DFT results

Calculations on C₈H₁₂N₄ (space group P1̄) (uniaxial [001] strain of -1.2%) with rVV10 (remark: doubtful) yield a harmonic mean of the directional hole effective masses of 7.320 m_0.
With DFT-r2SCAN, we obtain for Y3AlO6 (space group R3) (at 3 GPa) (remark: doubtful) a harmonic mean of the directional hole effective masses of 2.224 m_0.
Calculations on rhenium iron silicide (ReFe₂Si₃) (space group Cmmm) with PET-OMat-S (machine-learned potential) yield a bulk elastic modulus of 169 GPa.
With PET-MAD-S 1.6 (machine-learned potential), we obtain for ordered Zn₀.₂Cd₀.₈Se₀.₄Te₀.₆ (space group Cm) a bulk elastic modulus of 42 GPa.
Calculations on lanthanum silver sulfide (LaAg₅S₄) (space group C2/m) with PET-OMAD-S (machine-learned potential) yield a Voigt–Reuss–Hill shear modulus of 11.89 GPa, a Hill Young's modulus E_H of 33.47 GPa, a ν_H of 0.407, a longitudinal sound velocity v_l (polycrystalline) of 3.456 km/s, a transverse acoustic velocity v_T in polycrystalline form of 1.366 km/s and a Θ_D (elastic) of 167.0 K.
Calculations on the Sr-Co-Hg-Ga compound SrCoHgGa₂ (space group P4/mmm) with SevenNet-0 (machine-learned potential) yield a formation energy per atom of -0.27 eV/atom.
Calculations on Hf₂TiSiC₄ (space group P3m1) (P3m1 chemical order, 30% hetero-pairs) with DFT-HSE06 yield a theoretical VBM–CBM gap of 1.24 eV.
Calculations on zirconium disulfide (space group P6₃mc) (+1% biaxial strain parallel to (0001), zero out-of-plane strain) with rev-vdW-DF2 yield a harmonic mean of the directional hole effective masses of 0.809 m_0, a total energy per atom referenced to zero strain of 2.025 meV atom⁻¹ and a direction-averaged in-plane stress σ_ip (positive for tension) of 1.539 GPa.
With DFT-PBEsol, we obtain for Nb3Ru4Cu (space group I4/mmm) an a of 4.393 Å, a lattice constant c of 12.23 Å, a volumetric mass density of 10.51 g/cc and a mean NN distance of 2.627 Å.
With DFT-r2SCAN, we obtain for Pd5Ag2S (space group I4mm) a cell volume per atom of 16.0 A^3/atom.
Calculations on sodium iron fluoride (NaFeF₆) (space group R3̄) with MS1 yield a theoretical VBM–CBM gap of 1.78 eV.
With DFT-r2SCAN, we obtain for anti-rutile dititanium nitride an a of 4.935 Å, a lattice constant c of 3.023 Å, a volumetric mass density of 4.951 g/cc and a mean NN distance of 2.072 Å. In experiments on it, a = 4.945, c = 3.034 Å (rutile) and the density is 4.913 g/cm³ (X-ray density).
Calculations on Sr2AuAsO6 (space group C2/m) (+1.5% biaxial strain in the (010) plane, other dimensions held) with LMBJ yield a harmonic mean of the directional hole effective masses of 3.479 m_0.
Calculations on ordered CaAl₁.₅Ga₂.₅ (space group Amm2) (+3% biaxial strain parallel to (010), zero out-of-plane strain) with DFT-HSE06 yield a theoretical VBM–CBM gap of 0.00 eV.
Calculations on Li2SrGeSe4 (space group I-42m) (at 1.5 GPa) with DFT (LDA) yield an average electron effective mass of 0.33 m_0.
With DFT (LDA), we obtain for Cs2KVBr6 (space group Fm-3m) (spins alternating (111) planes) (remark: doubtful: the average over energy may be far from the value at the Fermi level itself, and can even change the other way) a density of states N(E) averaged over approximately E_F ± 0.4 eV of 0.417 states/eV per atom.
Calculations on ordered Ru₂Si₀.₅Ge₀.₅ (space group Pmc2₁) with BEEF-vdW yield a formation energy per atom of -0.24 eV/atom.
With PET-OMAD-S (machine-learned potential), we obtain for the Ca-Li-Ga compound CaLiGa₃ (space group I4̄m2) (uniaxial [100] strain of -4.5%) a cell volume per atom of 18.6 A^3/atom.
With BEEF-vdW, we obtain for rubidium niobium oxide (Rb₃NbO₄) (space group I4̄2m) an average electron effective mass of 0.61 m_0.
Calculations on the Ti-Mo-Mn compound TiMoMn₄ (space group F4̄3m) (under biaxial strain of -1.6% in the (001) plane) with DFT-r2SCAN yield a cell volume per atom of 12.2 A^3/atom.
With DFT-r2SCAN, we obtain for CuZnSi₂O₆ (space group P3m1) a density of states N(E) averaged over approximately E_F ± 0.2 eV of 0.167 states/eV per atom, a spin polarization near the Fermi level of -96.20 % and a highest spin magnetic moment among all atomic sites of 0.656 μ_B.
With SevenNet-0 (machine-learned potential), we obtain for the Ce-Ni-In compound CeNi₂In (space group Fm3̄m) a longitudinal sound velocity v_l (polycrystalline) of 3.715 km/s, a transverse acoustic velocity v_T in polycrystalline form of 1.337 km/s and a Θ_D (elastic) of 173.3 K.
With PET-MAD-S 1.6 (machine-learned potential), we obtain for WTiO4 (space group I41md) (+2.4% biaxial strain in the (001) plane) a total energy per atom referenced to zero strain of 10.91 meV atom⁻¹ and a direction-averaged in-plane stress σ_ip (positive for tension) of 10.12 GPa.
With OFR2, we obtain for Fe2Cu3Ge (space group P63/mmc) a formation energy per atom of 0.18 eV/atom.
Calculations on uranium ruthenium carbide (U₂RuC₂) (space group I4/mmm) with DFT-r2SCAN yield a density of states N(E) averaged over approximately E_F ± 0.2 eV of 0.735 states/eV per atom, a spin polarization near the Fermi level of 57.42 % and a highest spin magnetic moment among all atomic sites of 0.914 μ_B.
Calculations on MoCo4Al5 (space group P4/mmm) (+2.4% biaxial strain in the (001) plane, other dimensions held) with DFT-HSE06 yield a density of states N(E) averaged over approximately E_F ± 0.2 eV of 0.304 states/eV per atom, a total energy per atom referenced to zero strain of 19.63 meV atom⁻¹ and a direction-averaged in-plane stress σ_ip (positive for tension) of 10.41 GPa.
With DFT-r2SCAN, we obtain for the W-Nb-Al compound WNb₅Al₂ (space group P4̄m2) a density of states N(E) averaged over approximately E_F ± 0.2 eV of 1.180 states/eV per atom.
With rev-vdW-DF2, we obtain for CdSn2O2Br2 (space group C2/m) (remark: doubtful) a harmonic mean of the directional hole effective masses of 1.041 m_0.
With r2SCAN+rVV10, we obtain for Zr4CdC2As (space group P-6m2) a density of states N(E) averaged over approximately E_F ± 0.2 eV of 0.529 states/eV per atom.
Calculations on ZnIn₂GeO₆ (space group R3) (uniaxial [0001] strain of -0.8%) with DFT-HSE06 yield a theoretical VBM–CBM gap of 3.27 eV.
Calculations on Cd₆S₂SeTe₃ (space group P3m1) with HSEsol yield a theoretical VBM–CBM gap of 0.73 eV.
Calculations on μ-phase Ta₇Ni₆ with DFT-r2SCAN yield a density of states N(E) averaged over approximately E_F ± 0.4 eV of 0.895 states/eV per atom.